First-principles data

Task: estimate the RPBE//rev-vdW-DF2 result for the reaction CH3C(C)CH2* → CH3C(C)CH* + H* on Al/Co-terminated CoAl(110) (remark: not checked against measurements).
Answer: energy change of the surface reaction, each species adsorbed on its own 0.12 eV

Task: estimate the optB88-vdW//rev-vdW-DF2 result for the surface reaction cyclo[C(CH2CH3)(SiCl)CHCHCHCH]* → cyclo[C(CH2CH3)(Si)CHCHCHCH]* + Cl* over the Si-terminated (111) plane of CoSi2 (remark: not checked against measurements).
Answer: energy change of the surface reaction, each species adsorbed on its own 0.14 eV

Q: What does rev-vdW-DF2 give for the surface reaction CH3CH* → CH3* + CH* on the N termination of ε-phase TaN(10-11) (remark: not checked against measurements)?
A: The energy change of the surface reaction, each species adsorbed on its own is -0.61 eV.

Task: estimate the optB88-vdW//rev-vdW-DF2 result for H* transfer to an acac ligand of Ru(acac)2* giving Ru(acac)* + Hacac* on Ru(10-15) (Hacac: acetylacetone (enol), acac: acetylacetonate) (remark: this method puts whole depositions too far uphill).
Answer: energy change of the surface reaction, each species adsorbed on its own 0.08 eV

Q: What does RPBE//rev-vdW-DF2 give for the reaction Ni(CO)3* → Ni(CO)2* + CO* on Al/Ni-terminated NiAl(110) precovered with 5.3 Al(CH3) per nm² (supercell area of 0.94 nm²) (remark: this method puts whole depositions too far uphill)?
A: The energy change of the surface reaction, each species adsorbed on its own is -1.10 eV.

Q: What does optB88-vdW//r2SCAN+rVV10 give for the reaction O-H* + Hf(OtBu)4 → O-Hf(OtBu)3* + tBuOH (Hf(OtBu)4 = tetrakis(tert-butoxo)hafnium) on amorphous MoO3 surface bearing 4.1 OH groups per square nanometer, a model of the native oxide on Mo metal (surface cell area 1.46 nm²) (remark: not checked against measurements; one patch of a glass that a learned potential made)?
A: The reaction energy before product desorption, relative to the separated reactants is -2.19 eV.

Task: estimate the optB88-vdW//rev-vdW-DF2 result for the elementary step CH3C(CH)OH* → CH3C(C)OH* + H* on the Ru/Si-terminated (110) surface of RuSi in the CsCl structure type (remark: not checked against measurements).
Answer: energy change of the surface reaction, each species adsorbed on its own -0.15 eV

Q: What does rev-vdW-DF2 give for the reaction CHCCHC* → CCHC* + CH* on Ir(111) (remark: not checked against measurements)?
A: The energy change of the surface reaction, each species adsorbed on its own is -0.05 eV.

Task: estimate the PBE0-D3(BJ) on r2SCAN+rVV10 geometries result for the reaction Si-F + HCl → Si-Cl + HF of one molecule with one Si-F bond in amorphous fluorinated silicon oxide (SiOF) with 7 at.% fluorine (simulation cell Si36F8O68) (cleavage of one typical 1.57 Å bond between the attacked Si (bonded to 1 F, 3 O) and F (bonded to 1 Si)) (remark: the same calculation in r2SCAN+rVV10 missed its lab check on reaction energies; the glass is a bond-switching model).
Answer: ΔE_rxn (vs. free molecule + empty glass, by-product removed to the gas phase, negative = favourable) 0.54 eV

Task: estimate the r2SCAN+rVV10//rev-vdW-DF2 result for CH3CH* decomposition to CH3C* + H* on the Si termination of C49-TiSi2(021) in the a < c < b cell setting (remark: not checked against measurements).
Answer: energy change of the surface reaction, each species adsorbed on its own -0.39 eV

Q: What does optB88-vdW//rev-vdW-DF2 give for SiClF(a) → SiCl(a) + F(a) on the Si-terminated (112) face of the tetragonal polymorph of WSi2 (remark: not checked against measurements)?
A: The energy change of the surface reaction, each species adsorbed on its own is -0.20 eV.

Q: What does RPBE//r2SCAN+rVV10 give for the etch step (*Ge)2(*GeF)SiF + F2(g) → (*Ge)2SiF2 + *GeF2 (F2 breaking the Si-Ge dimer bond; Ge in place of three of the site's Si neighbours) on Si(100)-(2×1), with one F on each dimer atom (1.18 nm² cell) (remark: not checked against measurements)?
A: The E(product) − E(separated reactants) is -6.45 eV.

Task: estimate the r2SCAN+rVV10//rev-vdW-DF2 result for the reaction HF* + O* → OH* + F* on Al-terminated θ-CuAl2(001) (remark: not checked against measurements).
Answer: energy change of the surface reaction, each species adsorbed on its own -1.06 eV

Q: What does rev-vdW-DF2 give for the H-transfer step from adsorbed BHF to the Mo(110) surface, BHF* → BF* + H* (remark: not checked against measurements)?
A: The energy change of the surface reaction, each species adsorbed on its own is -0.26 eV.

Task: estimate the rev-vdW-DF2 result for the reaction RhCp(CO)* → Rh(CO)* + (Cp)* on Si-terminated MnP-type RhSi(011) (axes b < a < c) (remark: this method puts whole depositions too far uphill).
Answer: energy change of the surface reaction, each species adsorbed on its own 0.29 eV

Q: What does RPBE//rev-vdW-DF2 give for the elementary step cyclo[CCCH2CHCHCHCH2CH]* + O* -> cyclo[CCCH2CHCHCCH2CH]* + OH* on the Rh(211) surface (remark: not checked against measurements)?
A: The energy change of the surface reaction, each species adsorbed on its own is 0.63 eV.

Q: What does optB88-vdW//rev-vdW-DF2 give for the H-transfer step from adsorbed CH3CH2CH to the Ni(111) surface, CH3CH2CH* → CH3CH2C* + H* (remark: not checked against measurements)?
A: The energy change of the surface reaction, each species adsorbed on its own is -0.61 eV.

Q: What does RPBE//r2SCAN+rVV10 give for the reaction Mo(MeCp)(CO)2(NO) → Mo(MeCp)(CO)(NO)* + CO* (Mo(MeCp)(CO)2(NO) = dicarbonyl(methylcyclopentadienyl)(nitrosyl)molybdenum) on pristine TiN(100) (surface cell area 1.16 nm²) (remark: not checked against measurements)?
A: The reaction energy before product desorption, relative to the separated reactants is 0.41 eV.

Q: What does RPBE//rev-vdW-DF2 give for the reaction CH3CH2CH* → CH3CH2C* + H* on Si-terminated TiSi(210) (axes b < c < a) (remark: not checked against measurements)?
A: The energy change of the surface reaction, each species adsorbed on its own is 0.45 eV.

Q: What does rev-vdW-DF2 give for the H-transfer step from adsorbed CH2C(O)CHC(CH)O to the Co(0001) surface, CH2C(O)CHC(CH)O* → CH2C(O)CHC(C)O* + H* (remark: not checked against measurements)?
A: The energy change of the surface reaction, each species adsorbed on its own is 0.07 eV.

Task: estimate the rev-vdW-DF2 on r2SCAN+rVV10 geometries result for the reaction Sn-O + HF → Sn-F + H-O of one molecule with one Sn-O bond in SnO2 in non-crystalline form (at a typical 2.05 Å bond making Sn–O–Sn angles of 102° and 130°, target Sn bonded to 6 O, leaving O to 3 Sn) (remark: the same calculation in r2SCAN+rVV10 missed its lab check on reaction energies; a learned potential made the glass; other bonds change too; the search is unsure in glasses with a metal; the molecule falls apart with no barrier; the attacked bond doesn't fully break).
Answer: E(product) − E(empty glass) − E(free molecule) 0.76 eV

Q: What does RPBE//rev-vdW-DF2 give for the reaction Ti(cyclo[CCHCHCHCH])* → Ti* + cyclo[CCHCHCHCH]* on Al-terminated γ-TiAl(110) (remark: this method puts whole depositions too far uphill)?
A: The energy change of the surface reaction, each species adsorbed on its own is 2.14 eV.

Q: What does RPBE//rev-vdW-DF2 give for the reaction CH3C(CH2)CH3* → CH3C(CH2)CH2* + H* on Al-terminated RuAl(100) (remark: not checked against measurements)?
A: The energy change of the surface reaction, each species adsorbed on its own is -0.26 eV.

Task: estimate the optB88-vdW//rev-vdW-DF2 result for the dissociation of SiHN(C(CH3)(NCH3))(CH3)* into Me-amd* and SiH* on Si-terminated NiSi2(111) (Me-amd: N,N'-dimethylacetamidinate) (remark: not checked against measurements).
Answer: energy change of the surface reaction, each species adsorbed on its own -0.01 eV

Q: What does rev-vdW-DF2 give for the formation of cyclo[C(CH3)(SiI2)CHCHCHCH]* and I* from cyclo[C(CH3)(SiI3)CHCHCHCH]* on the Si termination of PtSi(011) (lattice constants b < a < c) (remark: not checked against measurements)?
A: The energy change of the surface reaction, each species adsorbed on its own is -1.74 eV.

Task: estimate the rev-vdW-DF2 on r2SCAN+rVV10 geometries result for the reaction Si-Si + H2O → Si-OH + H-Si of one molecule with one Si-Si bond in SiN:H (Si-rich, amorphous, H content 13 at.%, model Si52N56H16) (cleaving one typical 2.34 Å bond, attacked Si center with 3 N and 1 Si ligands, leaving Si with 2 N and 2 Si, angles to the bond at the leaving atom 98°, 118° and 121°) (remark: the same calculation in r2SCAN+rVV10 missed its lab check on reaction energies; the glass is a bond-switching model).
Answer: E(product) − E(empty glass) − E(free molecule) 0.39 eV

Task: estimate the r2SCAN+rVV10 result for the reaction butanal → C4H7O* + H* (as an enolate) on amorphous HfO2 with 6.7 OH per nm² (1.19 nm² cell) (remark: not checked against measurements; one patch of a glass that a learned potential made).
Answer: energy change from isolated reactants to adsorbed products, surface annealed -0.99 eV

Task: estimate the optB88-vdW//rev-vdW-DF2 result for the reaction MoH2Cp2* → MoH2(Cp)* + (Cp)* on Si-terminated tetragonal MoSi2(112) (remark: this method puts whole depositions too far uphill; the surface itself rearranges).
Answer: energy change of the surface reaction, each species adsorbed on its own -1.25 eV

Q: What does optB88-vdW//rev-vdW-DF2 give for the reaction Sc(CH3CH(CH2)CH3)Br2* → Sc(CH3C(CH2)CH3)Br2* + H* on Al/Sc-terminated Al3Sc(111) (remark: this method puts whole depositions too far uphill)?
A: The energy change of the surface reaction, each species adsorbed on its own is -0.07 eV.

Q: What does rev-vdW-DF2//r2SCAN+rVV10 give for the reaction Ru(chd)(CO)3 → Ru(chd)(CO)2* + CO (Ru(chd)(CO)3 = tricarbonyl(1,3-cyclohexadiene)ruthenium) on methylated a-SiO2 (SiOCH model) with 2.8 Si-CH3 and 1.4 OH per nm² (surface cell area 1.45 nm²) (remark: not checked against measurements; one patch of a glass that a learned potential made; the slab may have a lower form)?
A: The reaction energy before product desorption, relative to the separated reactants is 0.74 eV, the ΔEr for non-interacting reactants going to non-interacting products is 1.07 eV and the ΔE_des (gaseous product) is 0.33 eV.

Q: What does ωB97M-V//r2SCAN+rVV10 give for the reaction N-H* + Ru(C6H6)(chd) → N-Ru(C6H6)(chd·H)* (Ru(C6H6)(chd) = (benzene)(1,3-cyclohexadiene)ruthenium) on NH2/NH3-terminated AlN(0001), with NH2 on 3/4 and NH3 on 1/4 of the topmost Al atoms (surface cell area 1.00 nm²) (remark: not checked against measurements; includes a surface proton's move; the polar slab has an unscreened field)?
A: The energy change from isolated reactants to adsorbed products, surface annealed is 0.66 eV.

Task: estimate the optB88-vdW//rev-vdW-DF2 result for the elementary step Co(CO)(NO)* → Co(NO)* + CO* on CoSi(100) with mixed Co/Si termination (remark: this method puts whole depositions too far uphill).
Answer: energy change of the surface reaction, each species adsorbed on its own 0.12 eV